{"formula": "Ni3Ag", "sg": "C2/m", "xc": "LDA", "total magnetic moment per atom [μ_B/atom]": 0.43}
{"formula": "CaMnTe₂O₈", "sg": "#12", "xc": "GGA-PBEsol", "total magnetic moment per atom [μ_B/atom]": 0.25}
{"formula": "D019 WCo₃", "sg": "#194", "xc": "GGA-PBEsol", "total magnetic moment per atom [μ_B/atom]": 0.19}
{"formula": "ZrVI₆", "sg": "#162", "case": "under 2 GPa", "xc": "rVV10", "remark": "not the ground state", "total magnetic moment per atom [μ_B/atom]": 0.33}